HSE06 gives Ca2AlTaO6 (Fm-3m, cubic) (in the Sr2AlTaO6 lattice) an average distance from each atom to its closest neighbor of 2.088 angstrom and a mean bond length between the Ca site and its 12 nearest neighbours of 2.752 angstrom.

r2SCAN gives YAg5 (C2/m, monoclinic) (in the ScAg5 lattice) an average distance from each atom to its closest neighbor of 2.872 angstrom and a mean bond length between the Y site and its 12 nearest neighbours of 2.966 angstrom.

r2SCAN gives Ir4NiCu (P3m1, trigonal) (in the Co4NiCu lattice) an average distance from each atom to its closest neighbor of 2.440 angstrom and a mean bond length between the Ir site and its 12 nearest neighbours of 2.497 angstrom.

PBEsol gives LiF2H (R-3m, rhombohedral) (biaxially strained by +4.5% in the (11-20) plane, cell otherwise fixed) an average distance from each atom to its closest neighbor of 1.387 angstrom, a minimum distance from F to its nearest neighbors of 1.159 angstrom and a longest center-to-vertex distance in the F coordination polyhedron of 1.159 angstrom.

HSE06 gives double perovskite Cs2NaYbCl6 (biaxially strained by +2.4% in the (001) plane, cell otherwise fixed) an average distance from each atom to its closest neighbor of 2.863 angstrom, a minimum distance from Cl to its nearest neighbors of 2.585 angstrom and a longest center-to-vertex distance in the Cl coordination polyhedron of 2.901 angstrom.

PBEsol predicts that Mo3Re5 (P4/mmm, tetragonal) (in the Mo3Cr5 lattice) has an average distance from each atom to its closest neighbor of 2.545 angstrom and a mean first-shell distance at the Re site of 2.700 angstrom.

r2SCAN gives CrHgO2 (R-3m, rhombohedral) (in the CrZnO2 lattice) an average distance from each atom to its closest neighbor of 1.981 angstrom and a mean bond length between the Hg site and its 2 nearest neighbours of 2.158 angstrom.

r2SCAN gives LaYFe2CGe2 (Cm) (+1% uniaxial strain along [100], other dimensions held) an average distance from each atom to its closest neighbor of 2.195 angstrom, a minimum distance from La to its nearest neighbors of 2.726 angstrom and a longest center-to-vertex distance in the La coordination polyhedron of 2.726 angstrom.

r2SCAN predicts that Zr8OsRu (P-1) (+1.6% uniaxial strain along [001], other dimensions held) has an average distance from each atom to its closest neighbor of 2.835 angstrom, a minimum distance from Os to its nearest neighbors of 2.832 angstrom and a longest center-to-vertex distance in the Os coordination polyhedron of 2.840 angstrom.

r2SCAN+D3(BJ) predicts that C6H4Br2O2S (Pc) (+2% biaxial strain in the (001) plane, other dimensions held) has an average distance from each atom to its closest neighbor of 1.342 angstrom, a minimum distance from S to its nearest neighbors of 1.724 angstrom and a longest center-to-vertex distance in the S coordination polyhedron of 1.724 angstrom.

r2SCAN predicts that Au4InSb3 (Cmmm) (+1.5% biaxial strain in the (010) plane, other dimensions held) has an average distance from each atom to its closest neighbor of 2.836 angstrom, a minimum distance from Au to its nearest neighbors of 2.831 angstrom and a longest center-to-vertex distance in the Au coordination polyhedron of 2.908 angstrom.

PBEsol gives W2FeB2 (P4/mbm) (+1.5% uniaxial strain along [001], other dimensions held) an average distance from each atom to its closest neighbor of 2.126 angstrom, a minimum distance from W to its nearest neighbors of 2.316 angstrom and a longest center-to-vertex distance in the W coordination polyhedron of 2.344 angstrom.

r2SCAN gives Ti3AlC2 (P63/mmc) (+4.5% shear strain between [1-100] and [0001]) an average distance from each atom to its closest neighbor of 2.204 angstrom, a minimum distance from Al to its nearest neighbors of 2.814 angstrom and a longest center-to-vertex distance in the Al coordination polyhedron of 3.070 angstrom.

r2SCAN predicts that ScGeIO6 (P312, trigonal) (remark: doubtful: two programs disagree under PBEsol) has an average distance from each atom to its closest neighbor of 1.966 angstrom, a lattice constant c of 4.792 angstrom and a mean bond length between the Ge site and its 6 nearest neighbours of 2.363 angstrom.

PBEsol predicts that MnRh5Ag2 (I4/mmm) (on the lattice of MnRh5Cu2) has an average distance from each atom to its closest neighbor of 2.557 angstrom and a mean bond length between the Ag site and its 12 nearest neighbours of 2.686 angstrom.

HSE06 gives Na5H4F (R-3m, rhombohedral) (biaxially strained by +1% in the (0001) plane, cell otherwise fixed) an average distance from each atom to its closest neighbor of 2.396 angstrom, a minimum distance from H to its nearest neighbors of 2.407 angstrom and a longest center-to-vertex distance in the H coordination polyhedron of 2.409 angstrom.

rVV10 gives C3I6 (P-1, triclinic) (in the C3Br6 lattice) an average distance from each atom to its closest neighbor of 1.921 angstrom and a mean first-shell distance at the I site of 2.192 angstrom.

HSE06 predicts that PbHfS3 (R-3, rhombohedral) ([11-20], [0001] shear strain component = +1.5%) has an average distance from each atom to its closest neighbor of 2.577 angstrom, a minimum distance from S to its nearest neighbors of 2.511 angstrom and a longest center-to-vertex distance in the S coordination polyhedron of 2.576 angstrom.

r2SCAN gives Cd2PtSn (Cmc21) (+1% uniaxial strain along [001], other dimensions held) an average distance from each atom to its closest neighbor of 2.781 angstrom, a minimum distance from Cd to its nearest neighbors of 2.816 angstrom and a longest center-to-vertex distance in the Cd coordination polyhedron of 3.562 angstrom.

r2SCAN gives Ir4B (R-3m, rhombohedral) (in the Pt4B lattice) an average distance from each atom to its closest neighbor of 2.242 angstrom and a mean first-shell distance at the Ir site of 2.591 angstrom.

HSE06 predicts that La2AsPO8 (I-4, tetragonal) (uniaxial ε_[100] = +2%, ε⊥ = 0) has an average distance from each atom to its closest neighbor of 1.768 angstrom, a minimum distance from P to its nearest neighbors of 1.550 angstrom and a longest center-to-vertex distance in the P coordination polyhedron of 1.551 angstrom.

r2SCAN predicts that Pb2Hg2ZnSe5 (I-4m2) (on the lattice of Cd2Hg2ZnSe5) has an average distance from each atom to its closest neighbor of 2.568 angstrom and a mean bond length between the Pb site and its 4 nearest neighbours of 2.819 angstrom.

r2SCAN predicts that Ag2Si3 (P-3m1) (on the lattice of Pt2Si3) has an average distance from each atom to its closest neighbor of 2.493 angstrom and a mean bond length between the Ag site and its 7 nearest neighbours of 2.562 angstrom.

HSE06 gives InCoGaF6 (C2, monoclinic) (remark: doubtful: two programs disagree under PBEsol) an average distance from each atom to its closest neighbor of 2.021 angstrom and a lattice constant c of 6.064 angstrom.

r2SCAN+D3(BJ) predicts that C4H9P7 (P21/m) (on the lattice of C4H9As7) has an average distance from each atom to its closest neighbor of 1.391 angstrom.

r2SCAN gives disodium hexafluoroiridate (P-31m, trigonal) (P = 10 GPa) an average distance from each atom to its closest neighbor of 1.972 angstrom, a minimum distance from Ir to its nearest neighbors of 1.925 angstrom and a longest center-to-vertex distance in the Ir coordination polyhedron of 1.925 angstrom.

r2SCAN gives anti-NiAs-type niobium mononitride ([0001], [1-100] shear strain component = +1.12%) an average distance from each atom to its closest neighbor of 2.200 angstrom, a minimum distance from N to its nearest neighbors of 2.199 angstrom and a longest center-to-vertex distance in the N coordination polyhedron of 2.223 angstrom.

r2SCAN predicts that Rh3Mg2In (P4/mmm, tetragonal) (in the Rh3Zn2In lattice) has an average distance from each atom to its closest neighbor of 2.640 angstrom and a mean bond length between the Mg site and its 14 nearest neighbours of 2.812 angstrom.

PBEsol gives Au5Ni4 (C2/m) (on the lattice of Pt5Ni4) an average distance from each atom to its closest neighbor of 2.592 angstrom and a mean bond length between the Au site and its 12 nearest neighbours of 2.654 angstrom.

HSE06+D3 gives ZrSn2S4Se2 (C2/m, monoclinic) (biaxially strained by +3% in the (001) plane, cell otherwise fixed) an average distance from each atom to its closest neighbor of 2.617 angstrom, a minimum distance from S to its nearest neighbors of 2.585 angstrom and a longest center-to-vertex distance in the S coordination polyhedron of 2.623 angstrom.

r2SCAN+D3(BJ) predicts that AlTe (C2/m) (on the lattice of GaTe) has an average distance from each atom to its closest neighbor of 2.595 angstrom and a mean bond length between the Al site and its 4 nearest neighbours of 2.634 angstrom.

r2SCAN gives RuCu3Al6 (P3m1, trigonal) ([1-100], [0001] shear strain component = +2.4%) an average distance from each atom to its closest neighbor of 2.470 angstrom, a minimum distance from Ru to its nearest neighbors of 2.426 angstrom and a longest center-to-vertex distance in the Ru coordination polyhedron of 2.856 angstrom.